Crystal & Symmetry & Case & Method & Remark & ΔH$_{f}$ [eV atom⁻¹] \\
\hline
rhombohedral B$_{6}$Sb & R$\bar{3}$m, #166 & - & MACE-MPA-0 (machine-learned potential) & - & 0.1 \\
W4Ir3RhNi16 & P-43m & - & DFT-PBEsol & - & -0.1 \\
rhombohedral Pb$_{2}$CdSnSe$_{4}$ & R3m, #160 & - & PET-OMAD-S (machine-learned potential) & - & -0.5 \\
hexagonal Y$_{2}$FeCo$_{3}$ & P6$_{3}$/mmc, #194 & - & DFT-PBEsol & - & -0.2 \\
Zr4S5SeTe2 & Pm & - & r2SCAN+SOC & doubtful: it includes the strain energy of another functional's geometry & -1.6 \\
monoclinic RbBe$_{2}$F$_{5}$ & C2, #5 & - & hybrid DFT (HSE06) & - & -3.3 \\
Ca2LaYGa4Si3Ge & Cm & - & hybrid DFT (HSE06) & - & -0.6 \\
tetragonal V$_{3}$Mo$_{2}$Ru & P4/mmm, #123 & - & PET-OMat-S (machine-learned potential) & - & -0.2 \\
TiMoSn & I4/mmm & - & hybrid DFT (HSE06) & doubtful: it includes the strain energy of another functional's geometry & -0.1 \\
AgHg2InSeS3 & Cm & - & mBEEF & - & -0.3 \\
Ti2GaSnGe2 & P1 & - & DFT-PBEsol & - & -0.4 \\
ZrSe2I2 & C2/m & sheet, 1 layer & DFT (LDA) & doubtful: it includes the strain energy of another functional's geometry & -1.1 \\
cubic Ca$_{2}$RuAlO$_{6}$ & Fm$\bar{3}$m, #225 & - & DFT (r2SCAN) & not the ground state & -2.6 \\
trigonal Pu$_{2}$TaRh$_{9}$ & P$\bar{3}$m1, #164 & - & MS-PBEl & doubtful: it includes the strain energy of another functional's geometry & -0.3 \\
monoclinic Cu$_{4}$Sn$_{3}$SiP$_{8}$ & C2, #5 & - & DFT-PBEsol & - & 0.0 \\
CuCdGaS3 & Cm & - & DFT-PBEsol & - & -0.6 \\
tetragonal Rh$_{5}$Pt$_{2}$ & I4/mmm, #139 & - & SOGGA & doubtful: it includes the strain energy of another functional's geometry & 0.0 \\
trigonal Cs$_{2}$MgCrH$_{6}$ & P$\bar{3}$m1, #164 & - & SCAN+rVV10 & - & -0.3 \\
monoclinic HfSnPtSe$_{6}$ & Cm, #8 & isolated sheet, 1L nanosheet & MACE-MPA-0+D3(BJ) (machine-learned potential) & - & -0.6 \\
monoclinic LaIrO$_{5}$ & C2/c, #15 & - & DFT (r2SCAN) & - & -1.6 \\
tetragonal MnPt$_{4}$Co$_{4}$ & I4/mmm, #139 & - & SevenNet-0 (machine-learned potential) & - & -0.1 \\
monoclinic In$_{4}$PAs$_{3}$ & Cm, #8 & - & DFT-PBEsol & - & -0.2 \\
tetragonal BaAg$_{2}$F$_{12}$ & P$\bar{4}$m2, #115 & - & PET-MAD-S 1.6+D3(BJ) (machine-learned potential) & - & -1.5 \\
GaSiGe2C3N & Pm & - & DFT (r2SCAN) & - & -0.1 \\